surface of amorphous InGaZnO4, initially clean, with HBr adsorbed at an areal density of 3.4 nm⁻², removal of one surface atom as GaBr3(g), 1.16 nm² surface cell by HSE06//r2SCAN+rVV10 (remark: not checked against measurements; a rebuilt layer, which a real surface needn't reach; an upper bound; one patch of a glass that a learned potential made) → energy required for removal at the least strongly held site found, any ligands being taken from the surface 4.71 eV
initially bare Al(100), after adsorbing 9.4 O per nm², removal of one surface atom as Al(g), 1.27 nm² cell by RPBE//r2SCAN+rVV10 (remark: not checked against measurements; a rebuilt layer, which a real surface needn't reach; an upper bound) → energy required for removal at the least strongly held site found, any ligands being taken from the surface 4.15 eV